{"compound": "borosilicate glass with four B to 15 Si (modelled as Si30B8O72)", "system": "reaction B-O + HCl → B-Cl + H-O of one molecule with one B-O bond, lowest found in a search over such bonds", "method": "PBE0-D3(BJ) on r2SCAN+rVV10 geometries", "remark": "barely checked against measurements; the glass is a bond-switching model; probably about 0.2 eV too low, to judge by coupled cluster on molecules; the attacked bond doesn't fully break", "saddle-point energy (isolated molecule + pristine glass taken as zero) [eV]": 0.47}